First-principles data

K2MnZr2S6 (C2/m); r2SCAN+rVV10; mean atomic volume 24.4 Å3/atom
tetragonal ZrNi2B2 (I4/mmm); r²SCAN; mean atomic volume 10.3 Å3/atom
monoclinic Sr4Mg3Ga2 (C2/m); r²SCAN; mean atomic volume 32.8 Å3/atom
orthorhombic Ca3Au3In (Pnma); r²SCAN; mean atomic volume 24.4 Å3/atom
trigonal FeCmTeO6 (P-31c); r2SCAN+U; mean atomic volume 13.1 Å3/atom
tetragonal Y2Ni2Sn (P4/mbm); r²SCAN; mean atomic volume 19.8 Å3/atom
orthorhombic Sc2Os5B4 (Pbam); r²SCAN; mean atomic volume 11.8 Å3/atom
cubic BiCu3O4 (Pm-3n); r2SCAN+U; mean atomic volume 11.6 Å3/atom
monoclinic Rb3YSb2Se6 (C2/m); r2SCAN+rVV10; mean atomic volume 30.4 Å3/atom
orthorhombic Ti3AlC (Cmcm); r²SCAN; mean atomic volume 14.3 Å3/atom
Sr3Sn2 (P4/mbm); r²SCAN; mean atomic volume 37.3 Å3/atom
tetragonal TiPt5As (P4/mmm); r²SCAN; mean atomic volume 15.9 Å3/atom
Y6C2O2N (C2/m); r²SCAN; mean atomic volume 16.7 Å3/atom
orthorhombic LaPtAg (Pmma); r²SCAN; mean atomic volume 24.1 Å3/atom
trigonal SrCa2Bi2 (P-3m1); r2SCAN+rVV10; mean atomic volume 37.6 Å3/atom
Cs4CdP2 (R-3m); r2SCAN+rVV10; mean atomic volume 44.2 Å3/atom